r2SCAN+rVV10 predicts that the reaction Ge2H6 → GeH2* + H* + GeH3* (in which further bonds part too) on Si₀.₅Ge₀.₅(100)-p(2×2) (bare surface, buckled dimers) (1.22 nm² surface unit cell) (remark: one random arrangement of the alloy; other bonds change too) has a length of the new Ge-Ge bond in the product of 2.39 Å and a Ge–Si bond length of the newly formed bond in the product of 2.39 angstrom.

r2SCAN+rVV10 gives the reaction GeH2(g) + H* → GeH3* (insertion in a surface bond) at a surface Ge atom on H-passivated Ge(111) (surface cell area 1.25 nm²) a r(Ge-Ge), bond formed, in the product geometry of 2.43 angstrom and a length of the newly formed Ge-H bond in the product of 1.53 angstrom.